Simulation summary

NbAl3 [I4/mmm], platinum incorporated on the aluminum sublattice, lowest-energy inequivalent site, rich limits bounded by the elemental phases or spontaneous vacancy formation, competing compounds not considered; optB86b-vdW on r2SCAN geometries (remark: not checked against measurements); solution energy of Pt under Nb-rich conditions, relative to bulk Pt: -1.21 eV; solution energy of Pt under Al-rich conditions, relative to bulk Pt: -0.65 eV
NbSi2 [P6222], Y on Si's site, rich limits set by the pure elements or spontaneous vacancies, ignoring other compounds; optB86b-vdW on r2SCAN geometries (remark: not checked against measurements); solution energy of Y under Nb-rich conditions, relative to bulk Y: 1.78 eV; solution energy of Y under Si-rich conditions, relative to bulk Y: 2.58 eV
zirconium interstitial in hydrogenated silicon nitride glass (SiN:H), 20 at.% hydrogen, charge 0 e, most stable site in each amorphous cell, cell-averaged; DD-PBE0 on r2SCAN geometries (remark: not checked against measurements; the glass is a bond-switching model; the guest binds to a flaw of the glass in some cells); solution energy relative to an isolated Zr atom: -6.28 eV
amorphous HfAl2O5 network, one Ne atom, min.-energy site, 1 cell, d(center–nearest atom) = 2.37 Å in pristine glass, min. contact d(Ne···O) = 2.45 Å; rev-vdW-DF2 on r2SCAN+rVV10 geometries (remark: not checked against measurements; a learned potential made the glass); E(host + dissolved gas) − E(host) − E(free gas): 0.71 eV
Ta4N5 [I4/m], zinc interstitial defect; PBEsol on r2SCAN geometries (remark: not checked against measurements); dissolution energy of Zn, referenced to bulk Zn: 2.15 eV
MoN [Pnma], osmium incorporated on the nitrogen sublattice; optB86b-vdW on r2SCAN geometries (remark: not checked against measurements; the perfect host can distort, which makes this less sure); solution energy of Os relative to bulk Os and N2: 8.00 eV
Ti [P63/mmc], interstitial P, most stable site, P next to 6 Ti, P taken from PH3 with release of H2; r2SCAN+rVV10 on rescaled r2SCAN geometries (remark: not checked against measurements); E_sol (no ZPE): -1.28 eV; solution energy including r2SCAN zero-point energy: -1.45 eV
In atom inserted into amorphous LaAlO3, charge state +1, EF at midgap, averaged over the lowest-energy site of each cell; r²SCAN (remark: not checked against measurements; a learned potential made the glass); E_sol (ref. bulk In): 1.05 eV; solution energy relative to an isolated In atom: -1.34 eV
VN [P-6m2], silicon interstitial defect; optB86b-vdW on r2SCAN geometries (remark: not checked against measurements); dissolution energy of Si, referenced to bulk Si: 8.01 eV
amorphous Ta3N5 network, one N2 molecule, min.-energy site, 1 cell, d(center–nearest atom) = 2.24 Å in pristine glass, min. contact d(N···Ta) = 2.20 Å; r2SCAN on r2SCAN+rVV10 geometries (remark: not checked against measurements; a learned potential made the glass; bonds of the glass change; for the intact gas, which may also react with the glass); E(host + dissolved gas) − E(host) − E(free gas): 1.80 eV
CuAl2 [I4/mcm], bismuth incorporated on the copper sublattice; RPBE on r2SCAN geometries (remark: not checked against measurements); heat of solution of bismuth (references: bulk Bi and bulk Cu): 3.05 eV
TaN [P-6m2], gold incorporated on the nitrogen sublattice, chemical potentials bounded by the elemental phases or spontaneous vacancy formation, competing compounds not considered; r²SCAN (remark: not checked against measurements; may not be converged with the cell's size); solution energy of Au under Ta-rich conditions, relative to bulk Au: 9.58 eV; solution energy of Au under N-rich conditions, relative to bulk Au: 12.23 eV
Nb2N [P-31m], interstitial F, most stable site, F taken from F2 gas; r2SCAN+rVV10 on rescaled r2SCAN geometries (remark: not checked against measurements); E_sol (no ZPE): -0.95 eV; solution energy including r2SCAN zero-point energy: -0.89 eV
Ti2CN [I41/amd], Cl trapped at a vacancy of C, Cl next to 6 Ti and 5 N and 7 C, one N atom moved from its own site to a site of C, including the vacancy's formation, Cl taken from HCl with release of H2, removed C referred to the pure element; r2SCAN+rVV10 on rescaled r2SCAN geometries (remark: not checked against measurements); E_sol (no ZPE): 2.60 eV; solution energy including r2SCAN zero-point energy: 2.62 eV
MoP [P-6m2], zinc incorporated on the molybdenum sublattice; r²SCAN (remark: not checked against measurements); heat of solution of zinc (references: bulk Zn and bulk Mo): 2.84 eV
RhSi [Pnma], magnesium incorporated on the silicon sublattice; RPBE on r2SCAN geometries (remark: not checked against measurements); heat of solution of magnesium (references: bulk Mg and bulk Si): 1.37 eV
Mo atom inserted into amorphous TeO2, charge state +3, EF at midgap, averaged over the lowest-energy site of each cell; PBEsol on r2SCAN geometries (remark: not checked against measurements; a learned potential made the glass); E_sol (ref. bulk Mo): -1.06 eV; solution energy relative to an isolated Mo atom: -8.18 eV
additional Zn atom in BPSG containing three B and two P atoms for every 14 Si atoms, charge 0 e, most stable site in each amorphous cell, cell-averaged; r²SCAN (remark: not checked against measurements; the glass is a bond-switching model); E_sol (ref. bulk Zn): 1.09 eV; solution energy relative to an isolated Zn atom: -0.38 eV
Ta2AlC [P63/mmc], indium interstitial defect; RPBE on r2SCAN geometries (remark: not checked against measurements; it pushes an atom of Al off its site); dissolution energy of In, referenced to bulk In: 2.96 eV
Zn atom inserted into amorphous Ru50Ti50, relaxed from the largest voids, site-averaged; RPBE on r2SCAN geometries (remark: not checked against measurements; a learned potential made the glass); E_sol (ref. bulk Zn): 0.25 eV
Be dissolved interstitially in low-k organosilicate glass (SiCOH) with two CH3 groups for every three Si, charge state +1, EF at midgap, averaged over the lowest-energy site of each cell; r2SCAN+rVV10 on r2SCAN geometries (remark: not checked against measurements; the glass is a bond-switching model); E_sol (ref. bulk Be): 1.91 eV; solution energy relative to an isolated Be atom: -1.97 eV
Mo3Si [Pm-3n], cadmium interstitial defect; optB86b-vdW on r2SCAN geometries (remark: not checked against measurements; it pushes an atom of Si off its site); dissolution energy of Cd, referenced to bulk Cd: 7.88 eV
an extra Pt atom in amorphous HfO2, charge +3, Fermi level at mid-gap, mean over cells' lowest sites; r2SCAN+rVV10 on r2SCAN geometries (remark: not checked against measurements; a learned potential made the glass); E_sol (ref. bulk Pt): 4.41 eV; solution energy relative to an isolated Pt atom: -1.70 eV
Ti3SiC2 [P63/mmc], zirconium incorporated on the titanium sublattice, energetically preferred site among the inequivalent ones; RPBE on r2SCAN geometries (remark: not checked against measurements); heat of solution of zirconium (references: bulk Zr and bulk Ti): 0.31 eV